Simulation summary

crystal	space group	case	theory	excitation energy of the lowest bright exciton (using the HSE06 band gap) [eV]
Li<sub>2</sub>C<sub>2</sub>	Immm, No. 71	gap: HSE06	the Bethe-Salpeter equation (on r2SCAN's bands, from HSE06's gap)	4.06
Na<sub>4</sub>TiSe<sub>4</sub>	Pnma, No. 62	gap: HSE06	the Bethe-Salpeter equation (on r2SCAN's bands, from HSE06's gap)	2.17
Cs3BiBr6	P42/m	gap: HSE06	the Bethe-Salpeter equation (on r2SCAN's bands, from HSE06's gap)	3.24
SnBrF	Pnma, No. 62	gap: HSE06	the Bethe-Salpeter equation (on r2SCAN's bands, from HSE06's gap)	3.41
SbPI<sub>6</sub>	R3, No. 146	gap: HSE06	the Bethe-Salpeter equation (on r2SCAN's bands, from HSE06's gap)	2.44
elpasolite Cs<sub>2</sub>LiYBr<sub>6</sub>	-	gap: HSE06	the Bethe-Salpeter equation (on r2SCAN's bands, from HSE06's gap)	4.39
CsCuCdI<sub>6</sub>	P2, No. 3	gap: HSE06	the Bethe-Salpeter equation (on r2SCAN's bands, from HSE06's gap)	1.34
Rb<sub>2</sub>ScInO<sub>4</sub>	P2/m, No. 10	gap: HSE06	the Bethe-Salpeter equation (on r2SCAN's bands, from HSE06's gap)	4.15
Ba<sub>8</sub>Ti<sub>3</sub>SiS<sub>16</sub>	Pm, No. 6	gap: HSE06	the Bethe-Salpeter equation (on r2SCAN's bands, from HSE06's gap)	2.57
double perovskite Ba<sub>2</sub>LuSbO<sub>6</sub>	-	gap: HSE06	the Bethe-Salpeter equation (on r2SCAN's bands, from HSE06's gap)	5.29
SrGe2S5	Fd-3m	gap: HSE06	the Bethe-Salpeter equation (on r2SCAN's bands, from HSE06's gap)	3.17
BaBC3N3	R-3c	gap: HSE06	the Bethe-Salpeter equation (on r2SCAN's bands, from HSE06's gap)	2.51
K2PtCl6-type Rb<sub>2</sub>TeCl<sub>6</sub>	-	gap: HSE06	the Bethe-Salpeter equation (on r2SCAN's bands, from HSE06's gap)	2.68
Sc<sub>2</sub>(CN<sub>2</sub>)<sub>3</sub>	C2/m, No. 12	gap: HSE06	the Bethe-Salpeter equation (on r2SCAN's bands, from HSE06's gap)	3.52
LiNbO3-type ZnTiO<sub>3</sub>	R3c, No. 161	gap: HSE06	the Bethe-Salpeter equation (on r2SCAN's bands, from HSE06's gap)	4.13
RbBH<sub>4</sub>	F-43m, No. 216	gap: HSE06	the Bethe-Salpeter equation (on r2SCAN's bands, from HSE06's gap)	5.46